Compound; Symmetry; Functional; Closest Se–Se contact distance [Å]; Shortest Rh–Se distance [Å]
Rh3Se8; R-3; DFT (r2SCAN); 2.41; 2.50